Calculated properties

[r2SCAN+rVV10] PdSr5P in P21/m, monoclinic: exfoliation energy = 45.9 meV/Å², exfoliation energy = 254 meV/atom, layer states at Fermi level = 0.47 per eV per atom, layer work function = 2.94 eV, layer thickness between outermost nuclei = 4.84 Å
[r2SCAN+rVV10] V2PtTe6 in C2/m, monoclinic: exfoliation energy = 23.7 meV/Å², exfoliation energy = 101 meV/atom, exfoliation energy without relaxing the layer = 29.8 meV/Å², layer states at Fermi level = 0.40 per eV per atom, layer work function = 5.07 eV
[r2SCAN+U+rVV10] PtMnCl6 in C2, monoclinic: exfoliation energy = 12.5 meV/Å², exfoliation energy = 52 meV/atom, layer ionisation energy = 7.31 eV
[r2SCAN+rVV10] TiLuO3I in C2/m, monoclinic: exfoliation energy = 13.3 meV/Å², exfoliation energy = 20 meV/atom, layer ionisation energy = 6.38 eV
[r2SCAN+rVV10] PdSO4 in Cc, monoclinic: exfoliation energy = 15.6 meV/Å², exfoliation energy = 48 meV/atom, layer ionisation energy = 7.17 eV, layer electron affinity = 5.77 eV
[r2SCAN+rVV10] Ni5SbTe2 in I4/mmm, tetragonal: exfoliation energy = 30.9 meV/Å², exfoliation energy = 55 meV/atom, layer states at Fermi level = 0.58 per eV per atom, layer work function = 4.36 eV, layer thickness between outermost nuclei = 6.71 Å
[r2SCAN+rVV10] TaKOI4 in C2, monoclinic: exfoliation energy = 15.5 meV/Å², exfoliation energy = 72 meV/atom, layer ionisation energy = 6.01 eV, layer electron affinity = 4.91 eV
[r2SCAN+rVV10] NiV2Se4 in P-3m1: exfoliation energy = 24.2 meV/Å², exfoliation energy = 39 meV/atom, layer ionisation energy = 5.64 eV, layer electron affinity = 5.47 eV
[r2SCAN+U+rVV10] CoBrF in C2/m: exfoliation energy = 14.6 meV/Å², exfoliation energy = 49 meV/atom, layer ionisation energy = 6.82 eV, layer electron affinity = 4.07 eV, layer thickness between outermost nuclei = 3.19 Å
[r2SCAN+rVV10] Bi2Pb3Se2S4 in R-3m, rhombohedral: exfoliation energy = 18.5 meV/Å², exfoliation energy = 25 meV/atom, layer ionisation energy = 5.87 eV, layer electron affinity = 4.95 eV
[r2SCAN+rVV10] Ti2TeSe6 in C2/m, monoclinic: exfoliation energy = 18.0 meV/Å², exfoliation energy = 71 meV/atom, exfoliation energy from a better stacking = 19.7 meV/Å²
[r2SCAN+rVV10] Cd2CaBr6 in C2/m, monoclinic: exfoliation energy = 11.5 meV/Å², exfoliation energy = 54 meV/atom, layer ionisation energy = 7.68 eV, layer electron affinity = 3.59 eV